{"compound": "SrPdF6", "space_group": "R-3", "system": "O substituting for F, 1 in 24", "method": "DFT-PBEsol", "substitution energy E_sub [eV]": 2.9}
{"compound": "Sc3Zr5N8", "space_group": "R-3m", "system": "As substituting for N (next to 3 Sc and 3 Zr), 1 in 16", "method": "r2SCAN+rVV10", "substitution energy E_sub [eV]": 4.6}
{"compound": "Fe-Pt-Ni compound FePt2Ni", "space_group": "P4/mmm", "system": "iron-site manganese (MnFe), substituted fraction x = 1/8", "method": "BEEF-vdW", "remark": "doubtful: it includes the strain energy of another functional's geometry", "substitution energy E_sub [eV]": -0.5}
{"compound": "scheelite-type BaMoO4", "system": "molybdenum-site erbium (ErMo), substituted fraction x = 1/4", "method": "DFT-PBEsol", "substitution energy E_sub [eV]": 4.5}
{"compound": "Ti-Ag-Zn compound Ti12AgZn3", "space_group": "P4/mmm", "system": "zinc-site tin (SnZn) (site 2 of 2), substituted fraction x = 1/6", "method": "DFT-PBEsol", "substitution energy E_sub [eV]": -1.0}
{"compound": "4H-SnS2", "space_group": "P63mc", "system": "tin-site manganese (MnSn), substituted fraction x = 1/18", "method": "SevenNet-0 (machine-learned potential)", "remark": "doubtful: it includes the strain energy of another functional's geometry", "substitution energy E_sub [eV]": 0.0}
{"compound": "ZrSnS3Se", "space_group": "P1", "system": "tin-site tungsten (WSn) (5-fold site), substituted fraction x = 1/4", "method": "DFT-r2SCAN", "remark": "doubtful: it includes the strain energy of another functional's geometry", "substitution energy E_sub [eV]": 0.0}
{"compound": "2H-NbS2", "system": "niobium-site yttrium (YNb), substituted fraction x = 1/8", "method": "rVV10", "substitution energy E_sub [eV]": -0.2}